DFT results

r2SCAN run on tetragonal MnSr2Te2F2 in #115, point defect Cr_Mn, 1 in 4 finished: total spin magnetic moment of the cell = 1 μ_B, maximum local spin moment = 4.419 μ_B
PBEsol+SOC run on powellite (MoCaO4), point defect Ru_Mo, 1 in 4 finished: total spin magnetic moment of the cell = 1.996 μ_B, maximum local spin moment = 1.049 μ_B, maximum absolute site-resolved orbital moment m_orb = 0.056 μ_B
PBEsol run on LaNi4Cu in P-6m2, Au substituting for Cu, 1 in 6 (remark: doubtful: two programs disagree under PBEsol) finished: total spin magnetic moment of the cell = 3.646 μ_B
PBEsol run on monoclinic MnCa2SbO6 in #11, point defect Pt_Mn, 1 in 4 (remark: not the ground state) finished: total spin magnetic moment of the cell = 12.93 μ_B, maximum local spin moment = 3.566 μ_B
BLYP+D3 run on rhombohedral lithium strontium arsenide (Li4SrAs2) in #166, point defect S_As, 1 in 14 (remark: doubtful) finished: total spin magnetic moment of the cell = 0.234 μ_B, maximum local spin moment = 0.013 μ_B
TM run on orthorhombic AlNaP2S6 in #43, point defect Na_i^0, 40-atom cell (remark: doubtful) finished: total spin magnetic moment of the cell = 0.498 μ_B, maximum local spin moment = 0.031 μ_B
r2SCAN+rVV10 run on Rb2MoOBr5 in I4mm, V substituting for Mo, 1 in 4 finished: total spin magnetic moment of the cell = 3 μ_B, maximum local spin moment = 0.476 μ_B
PBEsol run on NaLi2LaBi2 in C2/m, neutral Bi vacancy, 24-atom cell (remark: doubtful: the moment doesn't fit the electron count, so bands are partly filled on this k-mesh) finished: total spin magnetic moment of the cell = 0.696 μ_B, maximum local spin moment = 0.077 μ_B
PBEsol+SOC run on tetragonal copper cobalt tin selenide (Cu2CoSnSe4) in #121, substitutional vanadium impurity at the Sn site, 1 in 4 (remark: doubtful: the moment doesn't fit the electron count, so bands are partly filled on this k-mesh) finished: total spin magnetic moment of the cell = 1.243 μ_B, maximum local spin moment = 2.005 μ_B, maximum absolute site-resolved orbital moment m_orb = 0.179 μ_B
r2SCAN run on tetragonal PtTl2Cl5Br in #107, point defect V_Br^0, 36-atom cell finished: total spin magnetic moment of the cell = 1 μ_B, maximum local spin moment = 0.476 μ_B
LDA run on monoclinic rubidium aluminum antimonide (Rb6AlSb3) in #11, point defect V_Sb^0 (8-fold site), 40-atom cell (remark: doubtful: the moment doesn't fit the electron count, so bands are partly filled on this k-mesh) finished: total spin magnetic moment of the cell = 0.738 μ_B, maximum local spin moment = 0.220 μ_B
PBEsol run on triclinic LiC2HO2 in #2, point defect As_O (site 2 of 2), 1 in 16 (remark: doubtful: the cell isn't fully relaxed) finished: total spin magnetic moment of the cell = 1 μ_B, maximum local spin moment = 0.237 μ_B
LDA run on triclinic Ag3SbF12 in #2, point defect V_F^0 (site 4 of 6), 32-atom cell (remark: doubtful) finished: total spin magnetic moment of the cell = 0.281 μ_B, maximum local spin moment = 0.057 μ_B
TASK run on rhombohedral indium gallium aluminum nitride (InGa2Al4N7) in #160, point defect V_Ga^0 (site 1 of 2), 42-atom cell finished: total spin magnetic moment of the cell = 3 μ_B, maximum local spin moment = 0.561 μ_B
PBEsol run on wurtzite GaP in #186, point defect Ni_Ga, 1 in 18 (remark: doubtful) finished: total spin magnetic moment of the cell = 0.250 μ_B, maximum local spin moment = 0.090 μ_B
PBEsol run on rhombohedral CdCsN3O6 in #146, point defect S_N, 8.33% S finished: total spin magnetic moment of the cell = 1 μ_B, maximum local spin moment = 0.157 μ_B
AM05 run on monoclinic yttrium scandium aluminum nitride (YSc3Al2N6) in #10, point defect V_Sc^0 (site 2 of 2), 24-atom cell (remark: doubtful) finished: total spin magnetic moment of the cell = 0.016 μ_B, maximum local spin moment = 0.001 μ_B
PBEsol run on wolframite-type VInO4 in #13, point defect Hf_V, 1 in 4 finished: total spin magnetic moment of the cell = 0.999 μ_B, maximum local spin moment = 0.130 μ_B
r2SCAN run on rhombohedral lithium lanthanum iron oxide (LiLa2FeO6) in #148, point defect Pt_Li, 1 in 4 (remark: not the ground state) finished: total spin magnetic moment of the cell = 15 μ_B, maximum local spin moment = 3.192 μ_B
PBEsol run on orthorhombic Sr3SSe2 in #71, point defect V_S^0, 30-atom cell (remark: doubtful) finished: total spin magnetic moment of the cell = 0.384 μ_B, maximum local spin moment = 0.007 μ_B
r2SCAN run on monoclinic Al2Ga3N2P3 in #8, point defect V_Ga^0 (site 2 of 3), 30-atom cell (remark: doubtful: the moment doesn't fit the electron count, so bands are partly filled on this k-mesh) finished: total spin magnetic moment of the cell = 1.149 μ_B, maximum local spin moment = 0.287 μ_B
PBEsol run on beta-TaNO in P21/c, Cu substituting for Ta, 1 in 8 finished: total spin magnetic moment of the cell = 0.018 μ_B, maximum local spin moment = 0.341 μ_B
r2SCAN+D3(BJ)-ATM run on orthorhombic strontium calcium gallium oxide (SrCaGa4O8) in #44, point defect F_i^0, 28-atom cell finished: total spin magnetic moment of the cell = 1 μ_B, maximum local spin moment = 0.736 μ_B
PBEsol run on tetragonal La3Si2N3O4 in #119, point defect N_i^0, 60-atom cell finished: total spin magnetic moment of the cell = 1 μ_B, maximum local spin moment = 0.187 μ_B